DFT results

| Crystal | Symmetry | System | Method | Remark | Result | observed |
|---|---|---|---|---|---|---|
| KHg2 | Imma | (110) surface, 8.6 Å film | DFT (LDA) | - | work function φ 3.11 eV | - |
| intermetallic InBi | P4/nmm | Sn_Bi, with 6.25% tin | revPBE | - | D(E) averaged from about 0.4 eV below to about 0.4 eV above EF 0.370 states/eV per atom | - |
| Cl5IMg3 | P31m | two-dimensional (2D) nanosheet, 1-layer | rev-vdW-DF2 | - | calculated energy gap 4.85 eV | - |
| Cd4MgSe3Te5Zn3 | Pm | - | DFT (r2SCAN) | - | hole eff. mass (directional harmonic avg.) 0.271 mₑ; mixing enthalpy with respect to Pm Cd4Zn4Se3Te5 and Pm Cd4Mg4Se3Te5 -1.572 meV/atom | - |
| iridium molybdenum oxide (IrMoO5) | Amm2 | +1.2% biaxial strain in the (001) plane, indexed on the ordered cell | LAK | - | D(E) averaged from about 0.4 eV below to about 0.4 eV above EF 0.282 states/eV per atom | - |
| Ge2SiC | Pmm2 | - | DFT (r2SCAN) | doubtful: the cell's symmetry or starting geometry may have kept it from a lower structure | unit-cell parameter a 3.197 Å; unit cell dimension b 3.769 Å; unit-cell parameter c 5.282 Å | - |
| β-MnO2(100) | P4_2/mnm | 4.5 Å slab | DFT-PBEsol | not the ground state | largest local magnetic moment (spin contribution) 2.783 μB | - |
| calcium cadmium fluoride (CaCdF4) | R-3m | (11-20) face, 5.7 Å slab | PBE+D4 | - | surface energy γ 0.72 J/m² | - |
| tantalum tin selenide (TaSn3Se8) | P2/m | neutral Sn_i, 24 atoms per supercell | vdW-DF2 | - | D(E) averaged from about 0.4 eV below to about 0.4 eV above EF 0.306 states/eV per atom | - |
| Ge5Si | Imm2 | (100) surface, 8.0 Å film, hydrogen-capped | DFT-PBEsol | - | E_surf with the bulk solid and H2 molecules as reference states 0.338 J/m² | - |
| bcc Au(110) | - | 9.3 Å slab | PW91 | - | work function φ 5.10 eV | Au (fcc, Fm-3m): work function = 5.2 eV (single crystal, (110) face) |
| zirconium tin sulfide (ZrSn3S8) | P2/m | - | MACE-MPA-0+D3(BJ) (machine-learned potential) | - | ΔEf -0.80 eV/atom | - |